Calculated properties

ZnInGaO4 in R3m, P on Zn's site, ordered model, charge +3 by HSE06 (partly with r2SCAN force constants) + T-matrix (remark: not checked against measurements; the defect's scattering is probably a little low; a charged defect's resonance can depend on the cell's size; the real, disordered material conducts heat much less well) => frequency of the lowest phonon-scattering resonance, sharp or broad, determined from scattering phase shifts 2.6 THz
Al₂Au in Fm3̄m, interstitial Ar diffusion, via a kick-out step in which Ar replaces a lattice Al atom by r²SCAN (remark: not checked against measurements) => 3D migration energy barrier Em without zero-point correction 0.40 eV, ZPE-corrected migration barrier for 3D diffusion 0.38 eV
near-interface V_O(F)_2 defect in the SiO₂/4H-SiC(112̄0) stack, a-SiO₂ side of interface 1, d = 0.6 Å by HISS (remark: one site in one model; includes a wider rearrangement of the stack; its rebonding leaves an atom further out short of a bond; not checked against measurements) => total binding energy with respect to 2 isolated F atoms (positive = stable), with the charge state held at +1 8.53 eV
single-silanol-terminated (101) surface of α-cristobalite SiO₂ with a hydroxyl density of 4.9 nm⁻², etch step (*NH)SiF3 + HCl(g) → *NH2 + SiClF3(g) (HCl breaking the last Si-N back bond), 1.63 nm² slab model by r2SCAN+rVV10 (remark: the reference surface relaxed to a lower form) => new N-H bond length in the product 1.02 Å
the gas-phase protolysis MoF5 + H2O2 → Mo(OOH)F4 + HF by transition-state theory with Eckart tunneling on CCSD(T)//ωB97X-D3(BJ) (remark: the same calculation in ωB97M-V missed its lab check on rates; its basis overbinds saddles with such heavy atoms, so the barrier is probably too low) => base-10 logarithm of the limiting high-pressure rate constant k∞ in cm³ molecule⁻¹ s⁻¹ at 100 °C -14.3, base-10 logarithm of the limiting high-pressure rate constant k∞ in cm³ molecule⁻¹ s⁻¹ at 200 °C -14.3, base-10 logarithm of the limiting high-pressure rate constant k∞ in cm³ molecule⁻¹ s⁻¹ at 300 °C -14.3, base-10 logarithm of the limiting high-pressure rate constant k∞ in cm³ molecule⁻¹ s⁻¹ at 400 °C -14.3
the aqueous cleavage of the Si-Si bond of Si(OH)3-Si(OH)3 (a cluster model of silicon) by HF, 3 further explicit waters, etchant at 1 mol/L, associative path by PBE0-D3(BJ)/SMD//B3LYP-D4 (remark: this method missed its lab check; the change with temperature is unreliable) => decadic logarithm of the Eyring–Polanyi rate per bond in s⁻¹ at 80 °C with etchant at 1 mol dm⁻³ -1.2
decomposition of Al(Me-amd)Cl₂* to AlCl₂* + Me-amd* on the Al-terminated (101̄1) face of Ni₂Al₃, Me-amd: N,N'-dimethylacetamidinate by RPBE//rev-vdW-DF2 (remark: this method puts whole depositions too far uphill) => ΔE_rxn (species adsorbed separately) -0.58 eV
CH3CH2C adsorbed on Ir(100) by RPBE//rev-vdW-DF2 (remark: the same calculation in rev-vdW-DF2 missed its lab check) => E_f (vs. CH₄(g), H₂(g)) 2.14 eV
alpha-Al₂O₃, Mg–F complex (Mg_Al–F_O), +1 charge state, S = 1/2, symmetry close to C1 by PBEsol on HSE06 geometries (remark: HSE06, which gave the structure, may spread the hole too far) => total aluminum spin population -0.01 electrons, total fluorine spin population 0.00 electrons, total magnesium spin population 0.00 electrons, total oxygen spin population 1.00 electrons
gas-phase dissociation Pt(CO)2(py) → Pt(CO)(py) + CO, py: pyridine by B2GP-PLYP-D3(BJ)//ωB97X-D3(BJ) (remark: not checked against measurements) => bond dissociation energy at 0 K 0.64 eV
an O vacancy with added 2 F near the interface of amorphous SiO2 on monolayer MoS2, 1.8 Å into the amorphous SiO2 from interface 1 by HSE06+D3(BJ) (remark: one site in one model; not checked against measurements) => total binding energy with respect to 2 isolated F atoms (positive = stable), with the charge state held at 0 11.78 eV, binding energy (positive if bound) relative to 2 free F atoms (Fermi level at mid-gap of monolayer MoS2) 11.78 eV, binding energy (positive if bound) relative to 2 free F atoms (Fermi level at the CBM of monolayer MoS2) 11.78 eV
bare monoclinic ZrO2(-111), ordered monolayer of the carboxylic acid C12H24O2 (R-COOH → RCOO* + H*, R = undecyl, H* on a surface anion), 4.51 molecules per nm², 2 per cell by BEEF-vdW on rev-vdW-DF2 geometries (remark: not checked against measurements) => reaction energy per molecule relative to the uncoated surface and gas-phase molecules (negative = favorable) -2.07 eV
ordered Hf₀.₅Zr₀.₅O₂ in Pc, vacancy–Sc complex (v_O–Sc_Hf), at an O site coordinated by 2 Hf and 1 Zr (mean distance 2.11 Å), magnetic moment 0 μB in charge state +1 and 1 μB in charge state 0 by DD-r2SCAN => transition level ε(+1/0) measured from the VBM 4.42 eV, transition level ε(+1/0) measured down from the CBM 1.92 eV
bilayer of GaSe-type Ga2SSe (S-Ga-Ga-Se from the bottom) on SnS2 in AbC CbbC stacking, registry given bottom first, anions in caps, strained to a shared lattice constant a by optB86b-vdW (remark: not checked against measurements; sensitive to the choice of valence shells) => energy relative to AbC AccA stacking 73.55 meV per unit cell, interlayer spacing d (between the facing atomic planes) 3.697 Å
H interstitial in amorphous In-Sn-Zn-O (In:Sn:Zn = 4:1:1), 150-atom model no. 1 by HSE06 (remark: a learned potential made the glass; not checked against measurements; the RPA puts such levels lower in energy) => energy below the CB edge at which the formation energies of the most stable +1 site and the most stable -1 site cross (hydride only for charge -1) -1.20 eV, depth of the thermodynamic transition level ε(+1/-1) below the CBM, using the most stable site for each charge -0.84 eV
a-SiOₓ, x = 1.75, with a single Co interstitial, defect charge +1, ensemble average over cells by r2SCAN+rVV10 on r2SCAN geometries (remark: not checked against measurements; the glass is a bond-switching model) => migration barrier over 10 Å from the lowest-energy site 0.82 eV
the reaction Rh(C2H4)2(Cp)* → Rh(C2H4)(Cp)* + C2H4* on Rh(100) by harmonic transition-state theory on r2SCAN+rVV10//rev-vdW-DF2 (remark: the same calculation in rev-vdW-DF2 missed its lab check on barriers; an earlier saddle may be higher) => log10 γ at 300 °C, γ = reaction probability per gas-surface collision 0.0
the gas-phase dissociative ionization e⁻ + Mo(vtms)(CO)4 → Mo(vtms)(CO)3 + CO⁺ + 2 e⁻, vtms: vinyltrimethylsilane by r2SCAN-D4//ωB97X-D3(BJ) (remark: not checked against measurements; a structure keeps a stray imaginary mode) => 0 K thermochemical threshold energy 15.22 eV
Si-Si bond-cleavage reaction of SiH(NH₂)₂-SiH₃ with HF in aqueous medium (Si-rich silicon nitride cluster model), explicit solvation by 3 further H2O, 1 mol dm⁻³ etchant, by an associative mechanism by LC-ωPBE-D3(BJ)/SMD//B3LYP-D4 (remark: this method missed its lab check) => ΔG(separated reactants → reactant complex) at 25 °C 1.7 kJ mol⁻¹, Gibbs free energy of the first transition state (Si-F bond formation) relative to the separated reactants at 25 °C 7.0 kJ mol⁻¹, Gibbs free energy at 25 °C of adduct intermediate Int1 referenced to the infinitely separated reactants -44.2 kJ mol⁻¹, Gibbs free energy of the second intermediate (adduct) relative to the separated reactants at 25 °C 5.4 kJ mol⁻¹, Gibbs energy ΔG of transition state 3 (silicon–oxygen bond formation) at 25 °C with respect to the reactants at infinite separation 17.0 kJ mol⁻¹, G(INT3, adduct) − G(separated reactants) at 25 °C -65.6 kJ mol⁻¹
Ni₂Si in Pnma, solute Ag atoms, chemical potentials bounded by the elemental phases or spontaneous vacancy formation, competing compounds not considered by r²SCAN (remark: this method missed its lab check) => activation energy for Ni-vacancy-mediated diffusion at equilibrium under Ni-rich conditions, referenced to the most stable site 3.30 eV, equilibrium Ea for Ni-vacancy-assisted diffusion from the ground-state site, Si-rich 1.42 eV
the reaction H2O* + F* → HF* + OH* on Pt(111) by optB88-vdW//rev-vdW-DF2 (remark: the same calculation in rev-vdW-DF2 missed its lab check; a lower minimum lies just before the saddle; the saddle is mainly another motion than the bond's breaking; the top lies below the separated reactants or products) => barrier height from the separately adsorbed reactants -0.11 eV
PSG with a 1:8 P:Si atomic ratio (modeled as Si₃₂P₄O₇₄), reaction Si-O + CH3OH → Si-OCH3 + H-O of one molecule with one Si-O bond, local geometry of one site picked for low-energy transition and final states: 1.63 Å bond from the attacked Si (4 O ligands) to the leaving O (bound to 2 Si, 126° apart) by PBE0-D3(BJ) on r2SCAN+rVV10 geometries (remark: barely checked against measurements; the glass is a bond-switching model; probably about 0.2 eV too low, to judge by coupled cluster on molecules) => barrier height ΔE‡ relative to the infinitely separated molecule and glass 0.30 eV, transition-state energy above the molecule's lowest state beside the bond 0.72 eV
cubic AsGa, Ir incorporated on the Ga sublattice, charge +1, spin 1/2, about C3v symmetry, nucleus: Ir with 4 As at 2.38 to 2.40 Å, part of the defect and with the most spin by r2SCAN on HSE06 geometries (remark: sensitive to the k-mesh) => net spin within the atom's Voronoi cell 0.414 electrons
chlorine substituting for oxygen in amorphous gallium zinc oxide with Ga:Zn = 5:1, in place of an O atom that had three Ga nearest neighbors at 1.85, 1.85 and 1.89 Å by HSE06 (relaxed in HSE06) (remark: a learned potential made the glass; not checked against measurements; one site in one model; the ion has left its site, so it's more like an interstitial near a neutral vacancy; a lower form of another sort isn't counted) => transition level ε(+1/-1) measured down from the CBM 0.36 eV
unsupported (001) nanosheet comprising 6 cationic layers of orthorhombic Pca21-HfO₂, polar axis c, 1×2 cell, with 2 × (OH⁻ added on the positive face and H⁺ added on the negative face), doped with 2 N for O and 1 O vacancy per 52 Å² cell, dopants in the outermost cation layer at the polarization's negative face by r2SCAN+rVV10 (remark: not checked against measurements) => mean bond-vector displacement upon doping in cation plane 1, counted from the positive polarization face 0.00 Å, mean bond-vector displacement upon doping in cation plane 2, counted from the positive polarization face 0.01 Å, mean bond-vector displacement upon doping in cation plane 3, counted from the positive polarization face 0.02 Å, mean bond-vector displacement upon doping in cation plane 4, counted from the positive polarization face 0.06 Å, mean bond-vector displacement upon doping in cation plane 5, counted from the positive polarization face 0.27 Å, mean bond-vector displacement upon doping in cation plane 6, counted from the positive polarization face 0.40 Å
6-layer WSe₂ (stacking AbA, CaC, AbA, BcB, CaC, AbA), bottom-up stacking notation, uppercase anions by HSE06 on r2SCAN+rVV10 geometries (remark: not checked against measurements) => layer-resolved VBM weight (layer 6, numbered bottom to top) 14 %, vacuum-aligned CBM at fractional position 0.56 along Γ→K (top-side vacuum reference) -3.737 eV, wavefunction weight on layer 1 from the bottom at the conduction band edge Ec 12 %, wavefunction weight on layer 2 from the bottom at the conduction band edge Ec 37 %, wavefunction weight on layer 3 from the bottom at the conduction band edge Ec 31 %, wavefunction weight on layer 4 from the bottom at the conduction band edge Ec 15 %
hydroxylated MgO(111), with 13.1 bridging OH per nm², recoil ejection of OH from the surface, entire OH fragment knocked perpendicularly away from the surface, initially held by 3 O–Mg bonds with its O atom 0.96 Å lower than the highest atom, lateral cell area 0.91 nm², 0 K by r2SCAN+rVV10 on r2SCAN geometries (remark: not checked against measurements) => unrelaxed binding energy of OH (cost of removal as a neutral unit, all atoms fixed) 6.08 eV
the reaction Ru(acac)2(CO)2* → Ru(CH3C(O)CHC(CH2)O)(acac)(CO)2* + H* on Ru(10-15), acac: acetylacetonate by rev-vdW-DF2 (remark: this method puts whole depositions too far uphill) => ΔE_rxn (species adsorbed separately) -1.94 eV
the aqueous cleavage of the Si-Si bond of SiH2(OH)-SiH3 (a cluster model of silicon) by F⁻ with NH4⁺, 3 further explicit waters, etchant at 1 mol/L, its parts already together, associative path by DLPNO-CCSD(T)/CBS//B3LYP-D4 plus ωB97M-V/SMD solvation (remark: this method missed its lab check) => ΔG‡ at 25 °C (maximum rise in G from the reactants or any prior minimum) 64.8 kJ mol⁻¹, per-bond log10 TST rate (rate in s⁻¹) for 1 M preassociated etchant at T = 25 °C 1.4
amorphous In-Ga mixed oxide with a molar In-to-Ga ratio of 1:2, In atom (bonded to 5 O; 2.89 Å from the defect) at interstitial H (charge -1; as a hydroxyl; nearest metals Ga at 2.4 Å, Ga at 2.5 Å, Ga at 2.8 Å, In at 2.9 Å and In at 3.2 Å) by LAK on r2SCAN geometries (remark: such values missed their lab check, which had only other elements; a learned potential made the glass; metals trap two of the electrons, and in HSE06 such forms are almost never as stable as charge +1; includes a lasting rearrangement of the glass) => ¹¹⁵In C_Q 150 MHz
near-interface N dangling bond with three Ga back bonds for SiO₂ on polar-oriented Al₀.₂₅Ga₀.₇₅N, 0.9 Å into the Al0.25Ga0.75N from interface 2, the N face, (000-1), of Al0.25Ga0.75N against SiO2, total charge 0, reaction: N-H + H′2 → N-H′ + HH′ by HISS (remark: one path at one site in one model; not checked against measurements) => Ea,fwd 2.65 eV, activation energy of the reverse reaction 2.65 eV, reaction energy, ΔE 0.00 eV
bixbyite In2O3 in Ia-3, Al on In's site next to N on O's site, charge 0, spin 1/2, on the In site with 6 O at a mean 2.18 Å, about C1 symmetry, nucleus: N with 1 Al at 2.01 Å and 3 In at 2.16 to 2.47 Å, part of the defect and with the most spin by PBEsol on HSE06 geometries => isotropic part of the nitrogen-14 hyperfine tensor 19.1 MHz, axial part b of the ¹⁴N hyperfine interaction (A∥ = a_iso + 2b) 31.5 MHz, ¹⁴N nuclear quadrupole coupling constant 4.75 MHz, net spin within the atom's Voronoi cell 0.725 electrons